Simulation summary

HSE06 predicts that tetragonal ZnZrS (zinc zirconium sulfide) [#129] has a theoretical band gap of 0.00 eV.
r2SCAN gives triclinic Pb5HfSi4O15 [#1] a total magnetic moment per atom of 0.00 μ_B/atom.
r2SCAN gives the (20-1) face of monoclinic TiGe23N32 [#12] a surface energy per unit area of 2.22 J/m^2.
r2SCAN+rVV10 predicts that Ta4SeS7 [P-3m1] has a formation energy from the elements of -1.18 eV atom⁻¹.
HSE06 gives orthorhombic InSe (indium selenide) [#58] a theoretical band gap of 1.25 eV. When InSe (rhombohedral, R3m) is measured, the band gap is 1.32 eV (indirect).
r2SCAN+U+rVV10 gives Co8(HPO2Cl)(H2PO2)7Cl8·8H2O [P1] an incompressibility of 21 GPa.
r2SCAN predicts that the (210) face of cubic intermetallic HfAuIn [#216] has a surface energy per unit area of 1.78 J/m^2.
r2SCAN predicts that BaCr5Te2Se6 [C2/m] has a cell volume per atom of 23.0 Å³/atom.
r2SCAN+rVV10 gives monoclinic Al8Cr7Se20 (aluminum chromium selenide) [#12] a formation energy from the elements of -0.86 eV atom⁻¹.
r2SCAN+rVV10 predicts that rhombohedral SrCaNCl [#160] has a cell volume per atom of 20.6 Å³/atom.
r2SCAN gives Na2Si(PO4)2 [P-3] an incompressibility of 74 GPa.
r2SCAN gives tetragonal SrLaCu2Ge2N2 [#99] a cell volume per atom of 16.7 Å³/atom.
vdW-DF-cx predicts that orthorhombic ZrGeTe4 [#36] has a total magnetic moment per atom of 0.00 μ_B/atom.
r2SCAN gives orthorhombic Mo3Ni11C2 (molybdenum nickel carbide) [#65] (remark: the magnetic order is undecided) a maximum local magnetic moment of 0.49 μB, a μ_0M_s of 0.20 T, a Fermi-level spin polarization magnitude of 4 % and an energy of the lowest non-ferromagnetic order relative to the ferromagnetic state of 2 meV per magnetic atom.
r2SCAN gives rhombohedral LiZrTiTaC2S2 [#160] (no spin) a formation energy from the elements of -1.29 eV atom⁻¹.
r2SCAN gives trigonal La2Ti3O9 (lanthanum titanium oxide) [#165] a total magnetic moment per atom of 0.00 μ_B/atom.
the study of doping limits (r2SCAN+rVV10, against HSE06's band edges) predicts that rhombohedral Cs3Bi2Cu3O6 (cesium bismuth copper oxide) [#166] has a p-type doping limit above the VBM of 0.86 eV.
r2SCAN gives a neutral vacant Ta site in hexagonal intermetallic Ta4PtZn2 [#191] a vacancy-induced change in total magnetic moment of 0.00 μB.
r2SCAN predicts that Ba3SnGe3Se [C2/m] has a theoretical density of 5.26 g/cm3 and an E_coh of 4.03 eV atom⁻¹.
r2SCAN predicts that tetragonal LuCo4B4 (lutetium cobalt boride) [#86] has a rigidity modulus of 120 GPa and a Young's modulus of elasticity of 306 GPa.
the study of a defect (r2SCAN, against HSE06's band edges) gives an interstitial Cu atom in trigonal GaAl3N4 (gallium aluminum nitride) [#156] a formation energy of the defect with the Fermi level at mid-gap, under growth conditions that favour it of 4.78 eV and a formation energy of interstitial Cu at mid-gap, referenced to elemental Cu of 4.74 eV.
r2SCAN gives the (101) face of orthorhombic BeAlF5 (beryllium aluminum fluoride) [#62] an IP of 9.75 eV.
r2SCAN predicts that monoclinic B3As2P [#9] has a cell volume per atom of 13.0 Å³/atom.
r2SCAN+rVV10 predicts that cubic Mg2Sn3Se8 (magnesium tin selenide) [#198] has a theoretical band gap of 0.96 eV.